DFT results

crystal; space group; method; remark; result
Ba₃La₄O₉; R3; DFT-r2SCAN; -; volume 19.8 Å³/atom
fcc Pd(100)/cubic In₂O₃(100) contact; -; r²SCAN+rVV10 with HSE06 band edges; this method failed a lab check: a barrier's change between two metals on one substrate; "electron barrier 0.124 eV; hole barrier 2.48 eV"
Ga₂MgZr; P4/mmm; DFT-r2SCAN; -; volume 17.8 Å³/atom
cubic In₂O₃(110)/trigonal SrMg₂As₂(10-11) stack; -; r²SCAN+rVV10 with HSE06 band edges; -; "valence offset (film less substrate) -2.59 eV; conduction offset (film less substrate) -1.85 eV"
Al/AlP(001) Schottky junction; -; r²SCAN with HSE06 band edges; "this method failed a lab check: a barrier's change between two contacts on one III–V crystal; this method failed a lab check: a barrier's change between two nitrides or other such compounds on Si or Ge"; "electron barrier 0.704 eV; hole barrier 1.55 eV"
tetragonal NbPd₃(112)/trigonal CaMg₂Sb₂(0001) contact, fit 3; -; r²SCAN+rVV10 with HSE06 band edges; this method failed a lab check: a barrier's change between two metals on one substrate; "electron barrier 0.509 eV; hole barrier 0.666 eV"
Rh(111)/Hf-terminated SrHfO₃(101) stack; -; r²SCAN+rVV10; this method failed a lab check: a work of adhesion's change between two substrates; "work of separation 1.67 J/m²; work of adhesion (at most twice the metal's surface energy) 1.67 J/m²; contact angle 112 degrees"
Sn₃Te₄; R-3m; r²SCAN+rVV10; -; bulk modulus 33 GPa
cubic Rb₃AuO(110)/monoclinic BiO₂(100) stack; -; r²SCAN+rVV10 with HSE06 band edges; -; "valence offset (film less substrate) 1.68 eV; conduction offset (film less substrate) 0.342 eV"
bcc Mo(110)/orthorhombic BaSi₂O₅(100) stack, fit 2; -; r²SCAN+rVV10; this method failed a lab check: work of separation; work of separation 0.473 J/m²
cubic TaN(100)/cubic NbO(100) stack; -; r²SCAN+rVV10; -; "work of separation 4.12 J/m²; shortest distance across 2.28 Å; contact potential 0.616 eV"
I4/mcm CuAl2(211) on I4/mmm Bi2O2Se(112); -; r²SCAN+rVV10; -; "shortest distance across 1.77 Å; interface dipole 0.493 eV"
GaSb/In0.0625Al0.9375Sb on AlSb(001); -; HSE06+SOC; -; "electron barrier from the first layer into the second 0.572 eV; hole barrier from the first layer into the second 0.453 eV; calculated first layer's gap 0.466 eV; calculated second layer's gap 1.49 eV"
hexagonal NbN(10-12)/rock-salt NiO(100) stack; -; r²SCAN+rVV10; this method failed a lab check: work of separation; work of separation 3.01 J/m²
cubic AuZn(110)/orthorhombic InS(100) stack, fit 2; -; r²SCAN+rVV10; this method failed a lab check: work of separation; work of separation 0.882 J/m²
rhombohedral BiFeO₃(11-20)/cubic CeO₂(110) stack; -; r²SCAN+rVV10; -; "work of separation 1.70 J/m²; shortest distance across 2.19 Å; interface dipole 0.0664 eV"